Calculated properties

At the DFT-r2SCAN level, Mg on Al's site next to N on O's site in alpha-Al2O3 in R-3c (charge +3, C1 symmetry, local vibrational mode: the 2nd highest of 2, an asymmetric O-N-O stretch) (remark: its lab check passed, but had no case like this) shows an isotope shift of the harmonic wavenumber (¹⁵N in place of ¹⁴N at the defect's N) of -16.1 cm-1.
At the optB88-vdW//rev-vdW-DF2 level, the reaction CH3CH2I* → CH3CHI* + H* on Rh(111) precovered with 2.5 Me-amd per nm² (1.57 nm² cell, Me-amd: N,N'-dimethylacetamidinate) (remark: the same calculation in rev-vdW-DF2 missed its lab check on clean surfaces' barriers; the barrier may be too high, as the path starts above the reactants' lowest state; the clean surface's cell may differ in width; the clean surface's value is doubtful) shows an energy of the transition state less that on the clean surface, both relative to the gas of 1.03 eV.
At the rev-vdW-DF2 level, I* on Ru(0001) with 11.8 pre-adsorbed F* per nm² (1.02 nm² cell) (remark: this method missed its lab check on clean surfaces) shows an adsorption energy (negative if bound) of -2.49 eV and a change in adsorption energy from the clean surface (positive if weaker) of 1.21 eV.
At the HSE06-D3(BJ)//r2SCAN+rVV10 level, the reaction Mg* + F* + CH3COOH(g) → Mg(CH3COO)* + HF(g) at a top Mg atom (originally bonded to 5 F) on (110) MgF2 surface (1.58 nm² cell) (remark: not checked against measurements) shows a reaction energy of the ligand's uptake of -0.48 eV.